[r2SCAN+rVV10] polar Pca2₁ ZrO2 containing Mg on 3.12% of cation sites together with compensating O-site vacancies on 1.56% of O sites, (001)-oriented film, ε = 0% (biaxial), one Zr31MgO63 special quasirandom structure, monodomain, x1 along the long cell axis, x3 along P referenced to fluorite (remark: not checked against measurements): effective piezoelectric coefficient d33,f of a clamped film along the film normal = -3.93 pm/V
[r2SCAN+rVV10] bare monoclinic-phase HfO2 (-111) substrate, surface Hf atom (bonded to 6 O, and to Cl of the adsorbate; 1.3 Å below the adsorbate-free surface's top heavy atom) beside reacted HCl (split into Cl (on Hf) and H (on O)), 0.76 nm⁻² coverage (remark: other products may be lower): length of the shortest hafnium–oxygen bond = 2.05 Å, largest bonded Hf–O distance = 2.22 Å, d(Hf–Cl_ads) = 2.54 Å
[r2SCAN + a Boltzmann size-effect model] B2 ScCu [#221], grain-boundary-free, perfectly rough surfaces (p = 0), orientationally averaged (remark: not checked against measurements; its bulk resistivity comes from a calculation that missed its lab check): resistivity of a 5 nm wide square wire at 295 K = 41.1 micro-ohm cm, resistivity of a 10 nm wide square wire at 295 K = 31.3 micro-ohm cm, resistivity of a 20 nm wide square wire at 295 K = 26.7 micro-ohm cm, resistivity of a 50 nm wide square wire at 295 K = 24.1 micro-ohm cm
[PBEsol + non-self-consistent spin-orbit coupling on rescaled r2SCAN geometries] Ru [#194], free-standing (0001) slab, 0.64 nm thick,, conduction along [1-100] at 300 K, 3 atomic planes thick (remark: not checked against measurements): Sharvin conductance per unit width = 13.3 G₀/nm, area-normalized ballistic conductance = 1.62 ×10¹⁵ S/m², area-normalized ballistic conductance relative to bulk = 1.15, σ/σ_bulk (same constant τ) = 0.982
[PBEsol ΔSCF on r2SCAN geometries] amorphous Al2O3 sandwiched between TaN(001) electrodes with 4.8 additional O atoms/nm², Ta atom (bonded to 1 O at 2.02 Å and 5 N at 2.14 to 2.34 Å; bonded to the added O; 4.3 Å into the electrode from the electrode's outer plane) at interstitial O (3.3 Å into the electrode from the electrode's outer plane) in a stack (remark: atoms' shifts narrowly missed their lab check; one small model of the interface; the stack has a lower, rebuilt form; includes a wider rearrangement of the stack): Ta 4f BE shift vs. the same atom without the defect = 0.06 eV, initial-state contribution to the Ta 4f core-level shift relative to the same atom without the defect = 0.07 eV, final-state contribution to the Ta 4f core-level shift relative to the same atom without the defect = -0.01 eV
[HSE06 (relaxed in HSE06)] amorphous indium zinc oxide (In:Zn = 1:5 in atomic ratio) with interstitial oxygen, at a site where it rests at charge 0 as a peroxide ion, with O bonded to In at 2.16 Å, In at 2.21 Å, and O bonded to Zn at 1.97 Å, Zn at 2.00 Å, Fermi level at the conduction band minimum, against ½O2 (remark: a learned potential made the glass; not checked against measurements, and a related check on crystals missed; one site in one model; a lower form of another sort isn't counted): charged-state formation energy (q = -1) = 0.20 eV
[transition-state theory on optB88-vdW//r2SCAN+rVV10] a-Ta2O5 (4.7 OH/nm²), reaction C5H13O3Si* + H2O → C5H14O3Si + OH* at a full inhibitor layer of trimethoxy(propyl)silane (bound by Si(nPr)(OMe)3 + H* → SiC5H13O2* + CH4O; 1.6 per nm²), 1.27 nm² supercell, gas pressure 10 Pa (remark: r2SCAN+rVV10 missed its lab check on layers' densities and losses; one patch of a glass that a learned potential made; the slab has a lower form): Arrhenius activation energy referenced to the adsorbed state at 250 °C = 1.03 eV, log10 of the forward rate constant from the adsorbed state (s⁻¹) at 250 °C = 1.9, common logarithm of the rate coefficient for the reverse process (per second) at 250 °C = 5.9, EA (Arrhenius) for volatile product desorption at 250 °C = 1.62 eV, log10 of the first-order rate constant for desorption of the gaseous product in s⁻¹ at 250 °C = 4.4, log10 of the reaction probability per surface collision at 250 °C = -10.9
[CCSD(T)//ωB97X-D3(BJ)] gas-phase dissociative ionization e⁻ + GaCp → Ga + Cp⁺ + 2 e⁻ (remark: not checked against measurements): thermochemical threshold at 0 K = 12.06 eV